{"compound": "polar dissociation of an isolated MoO2S molecule to MoO2⁺ and S⁻ by electron impact", "method": "PBE0-D3(BJ)//ωB97X-D3(BJ)", "remark": "not checked against measurements", "thermochemical threshold energy at 0 K [eV]": 10.76}
{"compound": "1H-AlCaSi", "system": "r2SCAN structure", "method": "r2SCAN meta-GGA", "mean Fermi velocity [×10⁵ m/s]": 7.29}
{"compound": "a-InGaZnO4 model prepared by cooling at 3 K/ps", "system": "Ga atom (neighbours O at 1.81, 1.82, 1.88 and 1.92 Å; nearest metal Zn at 3.05 Å; 2.86 Å from the defect) at interstitial H (charge +1; as a hydroxyl; nearest metals Zn at 2.5 Å, In at 2.6 Å, Ga at 2.9 Å, Zn at 2.9 Å and Zn at 3.1 Å)", "method": "r2SCAN ΔSCF", "remark": "not checked against measurements; a learned potential made the glass; includes a lasting rearrangement of the glass; without the cell's charged background, about 0.2 eV higher per unit of positive charge", "core-level Ga 2p binding-energy shift (relative to its element's mean in the defect-free film) [eV]": 0.05}
{"compound": "asymmetric 61.9° grain boundary (1 -5 5)/(-7 -1 1) (Σ17) in A15 Mo3Al", "method": "DFT (PBEsol)", "remark": "not checked against measurements; may depend on the cell's size", "grain boundary energy [J/m²]": 2.07}
{"compound": "Ruddlesden-Popper Ca3Zr2O7", "system": "stress-free, space group Cmc21, the ideal Ruddlesden-Popper cell's axes a ≤ b", "method": "DFT (PBEsol)", "remark": "the same calculation in r2SCAN+rVV10 missed its lab check", "soft-mode frequency along a [cm-1]": 188, "soft-mode frequency along b [cm-1]": 188, "soft-mode frequency along c [cm-1]": 92, "soft-mode share of the ionic permittivity along a": 0.14, "soft-mode share of the ionic permittivity along b": 0.14, "soft-mode share of the ionic permittivity along c": 0.17}
{"compound": "third transition state in the aqueous oxidation of the Ga-P bond of Ga(OH)2(H2O)-PH2 (a cluster model of GaP) by Cl2", "system": "3 further explicit waters, etchant at 1 mol/L, multistep oxidation; at this point: Ga-Cl forms and P-Cl breaks", "method": "ωB97M-V/SMD//B3LYP-D4", "remark": "the vibrations don't confirm a saddle", "Ga-P Wiberg bond order (bond to the leaving group)": 0.62, "intrinsic atomic orbital charge on the central Ga [e]": 1.17, "intrinsic atomic orbital charge on the leaving P [e]": 0.51, "Ga-Cl Wiberg bond order (forming bond)": 0.19}
{"compound": "gas-phase abstraction TS for CrO2Cl2 + H → CrO2Cl + HCl", "system": "doublet path", "method": "ωB97X-D3(BJ)", "Cr-Cl distance (breaking bond) [Å]": 2.11, "Cr-Cl Mayer bond order (breaking bond)": 0.99, "H-Cl distance (forming bond) [Å]": 2.01, "H-Cl Mayer bond order (forming bond)": 0.15}
{"compound": "interstitial-site C at the 70° asymmetric boundary joining (10 -6 -4 1) and (8 -6 -2 -9) grain surfaces in Ru (hcp)", "system": "site ranked 2 of 94 from the most stable by a learned potential, 0.99 solute atoms per nm²", "method": "r2SCAN meta-GGA", "remark": "not checked against measurements", "segregation energy from its most stable site in bulk Ru (negative if bound) [eV]": -1.73}
{"compound": "near-interface N vacancy in Si3N4/Si(001)", "system": "3.7 Å into the amorphous Si3N4 from interface 1, total charge +1, reaction: the N vacancy + H2 → 2 H on its cations", "method": "HISS + transition-state theory with a kT/h prefactor", "remark": "one path at one site in one model; a route with other bond changes is lower; not checked against measurements", "log10 of the zero-point-corrected forward rate per second (at 125 °C)": -8.7, "log10 of the zero-point-corrected forward rate per second (at 400 °C)": 0.3, "log10 of the zero-point-corrected reverse rate per second (at 125 °C)": -22.7, "log10 of the zero-point-corrected reverse rate per second (at 400 °C)": -7.9}
{"compound": "clean TiN(100) surface", "system": "surface Ti atom (bonded to 5 N, and to O of the adsorbate; 0.1 Å below the adsorbate-free surface's top heavy atom) beside intact adsorbed MeOH, coverage 0.86 per nm²", "method": "r2SCAN ΔSCF on r2SCAN+rVV10 geometries", "remark": "its lab check passed, but had no case like this; its calibration, in a metal, may not carry over", "core-level Ti 2p3/2 binding energy (from the Fermi level, calibrated to one measured line) [eV]": 454.89}
{"compound": "the gas-phase ligand exchange Cu(iPr-amd) + SiH3N(CH3)2 → Cu(N(CH3)2) + SiH3N(C(CH3)(NCH(CH3)2))(CH(CH3)2)", "system": "iPr-amd: N,N'-diisopropylacetamidinate", "method": "transition-state theory with Eckart tunneling on ωB97M-V//ωB97X-D3(BJ)", "remark": "not checked against measurements; in ωB97M-V at 300 °C it's limited by the products' separation, so only an upper bound; overstated, as the saddle lies below the reactants", "log10 of the reaction probability per collision (100 °C, high-pressure limit)": -12.3, "log10 of the reaction probability per collision (200 °C, high-pressure limit)": -9.8, "log10 of the reaction probability per collision (300 °C, high-pressure limit)": -8.1, "log10 of the reaction probability per collision (400 °C, high-pressure limit)": -7.0}
{"compound": "trimethyl(pyrrolidino)silane adsorbed on bare Co(0001)", "system": "coverage 0.68 per nm², reacted: split into SiC6H14N (on Co) and CH3 (on Co), 1 Si-C bond opened", "method": "r2SCAN+rVV10", "remark": "this method missed its lab check; other products may be lower", "reactive adsorption energy from the gas (negative if exothermic) [eV]": -1.81}
{"compound": "SiHCl* on mixed Ru/Si-terminated RuSi(110) (CsCl structure)", "method": "rev-vdW-DF2", "shortest bond from adsorbate Si to surface Ru [Å]": 2.44, "shortest bond from adsorbate Si to surface Si [Å]": 2.86, "Si-H bond length within the adsorbate [Å]": 1.50, "Si-Cl bond length within the adsorbate [Å]": 2.10}
{"compound": "gaseous Zr(MeCp)2(OMe)", "system": "name: methoxobis(methylcyclopentadienyl)zirconium", "method": "ωB97M-V//ωB97X-D3(BJ)", "change in the cation's energy on relaxing from the neutral's geometry [eV]": -0.11}
{"compound": "α-cristobalite SiO2(101) slab with single (Q3) silanols at a coverage of 4.9 nm⁻²", "system": "Si atom (in C6H15O3Si; bonded to 3 O, and to O of the surface) of the adsorbed product of the step O-H* + Si(OEt)4 → O-Si(OEt)3* + EtOH, coverage 0.61 per nm²", "method": "r2SCAN+rVV10", "remark": "the product may have lower forms", "shortest bond length Si-O [Å]": 1.61, "longest bond length Si-O [Å]": 1.63, "bond length Si-O (to the surface) [Å]": 1.61, "height above the adsorbate-free surface's top heavy atom [Å]": 1.2}
{"compound": "a-InGaZnO (In:Ga:Zn = 1:1:2)", "system": "O atom (bonded to 1 In and 2 Ga at 1.83 to 2.26 Å), defect-free, quenched sample 2", "method": "r2SCAN meta-GGA", "remark": "such values missed their lab check; a learned potential made the glass", "quadrupole coupling C_Q of ¹⁷O [MHz]": 5.56, "field-gradient asymmetry η": 0.53}
{"compound": "an N dangling bond (backed by two Si and one Ga) near the interface of Si3N4 on the polar faces of GaN", "system": "1.4 Å into the amorphous Si3N4 from interface 1, the Ga face, (0001), of GaN against Si3N4, Fermi level at the VBM of GaN, against H2 molecules", "method": "r2SCAN meta-GGA", "remark": "one site in one model; not checked against measurements", "formation energy from the H-passivated site (charge -1) [eV]": 2.65}
{"compound": "bare Mo(110)", "system": "reaction [C6H5N]H* + MoCl5 → [C6H5N]MoCl4* + HCl at a full inhibitor layer of aniline (bound by aniline → C6H6N* + ½ H2; 2.6 per nm²), 1.54 nm² cell, gas at 10 Pa", "method": "transition-state theory on r2SCAN+rVV10", "remark": "not checked against measurements; each molecule is taken to wait as the bound ion; the adsorbed precursor is ionized, so this holds only at about one per cell; with estimated vibrations", "log10 of the net rate per site in s⁻¹, ignoring competing reactions (250 °C)": -5.0, "log10 of the net rate per site in s⁻¹, ignoring competing reactions (400 °C)": -1.2, "log10 of the net rate per site in s⁻¹, ignoring competing reactions (550 °C)": 1.1}
{"compound": "amorphous In-Ga oxide (In:Ga = 1:1)", "system": "O atom (of those within 4 Å) whose 1s level changes most at interstitial H (charge -1)", "method": "HSE06 on r2SCAN geometries", "remark": "such values missed their lab check; a learned potential made the glass; some sites include a lasting rearrangement of the glass; most sites probably have a lower form", "size of the quadrupole coupling C_Q of ¹⁷O (mean over 16 sites) [MHz]": 4.06, "size of the quadrupole coupling C_Q of ¹⁷O (lowest of 16 sites) [MHz]": 1.73, "size of the quadrupole coupling C_Q of ¹⁷O (highest of 16 sites) [MHz]": 6.09, "scatter (1σ) of the size of the quadrupole coupling C_Q of ¹⁷O (over 16 sites) [MHz]": 1.37, "size of the quadrupole coupling C_Q of ¹⁷O (mean over the 5 sites where it's bonded to 2 In and 1 Ga) [MHz]": 4.41, "size of the quadrupole coupling C_Q of ¹⁷O (mean over the 6 sites where it's bonded to 1 In and 2 Ga) [MHz]": 5.02}
{"compound": "coincidence interface of B20 CoSi(001) with N-terminated TiN(111)", "system": "matched at 6:15 surface cells, rotated by 0°, TiN strained by 1.5% and -2.4%", "method": "r2SCAN+rVV10", "remark": "not checked against measurements; an idealized interface; the interface was relaxed in a higher electronic state; its electronic or magnetic state is unsure", "work of cleaving inside the CoSi, leaving its interfacial layer attached [J/m²]": 3.92}
{"compound": "a-InGaZnO (In:Ga:Zn = 5:1:6)", "system": "In atom (with a share of the trapped electrons; neighbours O at 2.15, 2.18 and 2.18 Å; nearest metal In at 3.07 Å; 2.86 Å from the defect) at interstitial H (charge -1; as a hydroxyl; nearest metals Zn at 2.4 Å, Zn at 2.5 Å, In at 2.5 Å, Zn at 2.5 Å and In at 2.9 Å)", "method": "r2SCAN meta-GGA", "remark": "a learned potential made the glass; metals trap two of the electrons, and in HSE06 such forms are almost never as stable as charge +1; includes a lasting rearrangement of the glass", "gain of s electrons in the atom's sphere (relative to the same atom without the defect)": 0.16}
{"compound": "polar orthorhombic (Pca21) HfO2 with Y on 6.25% of the cation sites and compensating vacancies on 1.56% of the O sites", "system": "(111) film at -1% biaxial strain, one quasi-random Hf30Y2O63 cell", "method": "DFT-LDA", "remark": "not checked against measurements", "mean static permittivity (at fixed strain)": 20.6, "static permittivity normal to the film (at fixed strain)": 21.0, "mean optical permittivity": 5.09, "static permittivity along the long axis a (at fixed strain)": 18.4, "static permittivity along b (at fixed strain)": 22.2, "static permittivity along the polar axis c (at fixed strain)": 21.3}
{"compound": "amorphous ternary oxide containing indium and zinc in a mole ratio of 1 to 1", "system": "O atom (bonded to 2 In and 2 Zn; 3.47 Å from the defect) at interstitial H (charge +1; as a hydroxyl; nearest metals Zn at 2.4 Å, In at 2.5 Å, Zn at 2.6 Å, In at 2.7 Å and Zn at 2.7 Å)", "method": "r2SCAN meta-GGA", "remark": "not checked against measurements; a learned potential made the glass; includes a lasting rearrangement of the glass; without the cell's charged background, about 0.2 eV higher per unit of positive charge; with the core hole its sign may differ", "initial-state O 1s binding-energy shift (relative to its element's mean in the defect-free film) [eV]": -0.15, "initial-state O 1s binding-energy shift (relative to the same atom without the defect) [eV]": 0.06}
{"compound": "beta-Si3N4", "space_group": "P63/m", "system": "Nb on Si's site, net spin 0 μB at charge -3 and 1 μB at charge -4, in a metastable form at charge -3", "method": "DD-r2SCAN + one-dimensional multiphonon theory with HSE06 coupling", "remark": "one charge is never the lowest (negative U); an unsure charge correction; the repulsion is overstated; such values missed their lab check badly, and real capture can be far faster", "direct multiphonon capture cross-section at 300 K (electron capture at charge -3) [cm²]": 2.7e-24}
{"compound": "clean Cu(111) surface", "system": "reaction AlMe3 → C3H8Al* + H* (by C-H scission; AlMe3 = trimethylaluminium) at a full inhibitor layer of butanethiol (bound by BuSH → C4H9S* + ½ H2; 6.1 per nm²), 1.48 nm² cell, gas at 10 Pa", "method": "transition-state theory on r2SCAN+rVV10", "remark": "not checked against measurements; a structure isn't fully relaxed; from a constrained structure, not a true saddle; includes a rearrangement of the surface; the final products' energy is unknown; the inhibitors move aside, over an unknown barrier; with estimated vibrations", "log10 of the net rate per site in s⁻¹, ignoring competing reactions (150 °C)": -34.7, "log10 of the net rate per site in s⁻¹, ignoring competing reactions (250 °C)": -28.1, "log10 of the net rate per site in s⁻¹, ignoring competing reactions (350 °C)": -23.6}
{"compound": "SiCl3CH3 adsorbed on C49 TiSi2(021) with Si termination (a < c < b setting)", "method": "detailed balance with unit sticking on rev-vdW-DF2", "remark": "this method missed its lab check on binding energies", "log10 of the desorption rate constant in s⁻¹ (200 °C)": 12.6, "log10 of the desorption rate constant in s⁻¹ (300 °C)": 13.1, "log10 of the desorption rate constant in s⁻¹ (400 °C)": 13.4}
{"compound": "acetylacetone (enol) adsorbed on bare monoclinic HfO2(001)", "system": "coverage 0.95 per nm², intact", "method": "RPA+rSE@PBEsol//r2SCAN+rVV10", "remark": "not checked against measurements; the surface is metastable, as it has a lower form; at best metastable, as a reacted form is lower in r2SCAN+rVV10; a bond of the surface opens", "adsorption energy (negative if bound) [eV]": -2.86}
{"compound": "hafnium orthosilicate", "space_group": "I41/amd", "system": "Al_Si, net spin 2 μB at charge +1 and 1 μB at charge 0", "method": "HISS", "remark": "the same atoms are lower as another defect; such values missed their lab check", "vertical emission energy if radiative (electron capture at charge +1) [eV]": 6.01, "vertical photoionization energy (hole release from charge +1) [eV]": 2.20}
{"compound": "polar orthorhombic ZrO2 (space group 29) with cation-site Ca at 3.12% and compensating O vacancies on 1.56% of the O sublattice", "system": "(001) film at -2% biaxial strain, one quasi-random Zr31CaO63 cell, uniform polarization reversal with oxygen crossing the cation planes, through Pbcm", "method": "r2SCAN+rVV10", "remark": "not checked against measurements", "switching barrier [meV per formula unit]": 119.2, "energy of the reversed state relative to the start, with the dopants left in place [meV per formula unit]": -0.1, "spontaneous polarization (half the charge switched along c) [μC/cm²]": 63.9}
{"compound": "diamond cubic elemental silicon", "system": "nearest-neighbor Cl_i–S_Si pair, charge 0, spin 1/2, about Cs symmetry, nucleus: Si with 1 Cl at 2.09 Å and 3 Si at 2.32 to 2.34 Å, 4.77 Å from the atom with the most spin", "method": "HSE06 hybrid DFT", "net spin on the atom (in its Voronoi cell) [electrons]": 0.051, "net s spin on the atom (in its PAW sphere) [electrons]": 0.002, "net p spin on the atom (in its PAW sphere) [electrons]": 0.020}
{"compound": "surface-hydroxylated m-ZrO2(-111) (4.5 OH_br/nm²)", "system": "surface O atom (bonded to 2 H and Zr; donating an H bond to S; 1.0 Å above the adsorbate-free surface's top heavy atom) beside reacted EtSH (split into C2H5S (on Zr) and H (on O)), coverage 0.75 per nm²", "method": "r2SCAN on r2SCAN+rVV10 geometries", "remark": "other products may be lower", "Bader charge of O (ground state) [e]": -1.33, "Bader charge of O (with the core hole, counting its charge) [e]": -0.89}
{"compound": "5-layer stack of WS2 in AbA BcB CaC BcB CbC stacking", "system": "sites lettered from the bottom, anions in capitals", "method": "rev-vdW-DF2", "remark": "not checked against measurements", "lattice constant (fixed at the lone layer's) [Å]": 3.170, "interlayer binding energy (per interface) [meV/Å²]": 22.63, "electrostatic potential step (vacuum above minus below) [mV]": -61.1, "out-of-plane 2D polarization (positive upward) [pC/m]": -0.541}